First-principles data

When the recoil ejection of Si from the surface of bare C54-TiSi2(001) (kick 25° from the outward normal at a random open azimuth to the Si atom, which has 4 Si-Ti and 3 Si-Si bonds to the surface and is outermost, 1.57 nm² cell at 0 K, one trajectory after a recoil of 8.072 eV) is calculated with r2SCAN molecular dynamics, the atomic-sphere-projected spin magnetic moment of the silicon at 67.03 fs into the trajectory is 0.52 μB, the atomic-sphere-projected spin magnetic moment of the silicon at 84.95 fs into the trajectory is 0.55 μB, the atomic-sphere-projected spin magnetic moment of the silicon at 104.61 fs into the trajectory is 0.56 μB and the atomic-sphere-projected spin magnetic moment of the silicon at 130.42 fs into the trajectory is 0.58 μB.
When an O atom (bonded to 2 In and 1 Ga; 3.94 Å from the defect) at interstitial H (charge -1; as a hydroxyl; nearest metals Ga at 2.4 Å, Ga at 2.6 Å, In at 2.7 Å, Ga at 2.9 Å and In at 2.9 Å) in a-In-Ga-O (cation ratio In:Ga = 1:2) is calculated with r2SCAN (remark: not checked against measurements; a learned potential made the glass; metals trap two of the electrons, and in HSE06 such forms are almost never as stable as charge +1; includes a lasting rearrangement of the glass; without the cell's charged background, about 0.2 eV higher per unit of positive charge; with the core hole its sign may differ), the initial-state ΔBE(O 1s) vs. the O mean in the defect-free film is -0.67 eV and the initial-state O 1s core-level shift (CLS) from the same atom's binding energy in the pristine structure is -0.08 eV.